First-principles data

KNaTi2Te4 (space group P2/c), (121) surface | r²SCAN | γ_surf 0.20 J/m²
α-Ge₃N₄(0001) surface | r²SCAN | γ_surf 2.11 J/m²